Calculations on Ag in hcp Ru at the symmetric tilt grain boundary with boundary plane (20-21) and rotation axis [1-210] (site of lowest segregation energy, one solute atom per 0.72 nm²) with DFT-r2SCAN yield a distance from the Ag solute to the nearest Ru atom of 2.72 Å, a net Bader charge of the Ag solute of -0.09 e and an atomic volume of the Ag solute (Voronoi) of 15.5 Å^3.